Calculated properties

| Compound | Space group | Case | Method | Volume [Å³ per atom] |
|---|---|---|---|---|
| hafnium zirconium copper nitride Hf2ZrCuN | P4/mmm, no. 123 | - | PET-OMat-S (machine-learned potential) | 16.8 |
| ordered GaP0.75As0.25 | P3m1, no. 156 | -1% equibiaxial strain in (11-20) | r2SCAN | 20.6 |
| francium potassium fluoride FrKF2 | R-3m, no. 166 | -3.6% equibiaxial strain in (0001) | PET-MAD-S 1.6 (machine-learned potential) | 23.8 |
| intermetallic AgZn2Al | I-4m2, no. 119 | - | r2SCAN | 15.4 |
| intermetallic ZrIr2Zn | P4/mmm, no. 123 | +1.5% equibiaxial strain in (110) | HSE06 | 15.7 |
| MgAgAsO4 | Cmcm | - | MACE-MPA-0+D3(BJ) (machine-learned potential) | 12.3 |
| cobalt nickel boride CoNiB2 | Amm2, no. 38 | under an applied pressure of 4 GPa | PBEsol | 7.6 |
| IrAl5 | Pmmm | +1.6% biaxial strain in the (010) plane | HSE06 | 15.3 |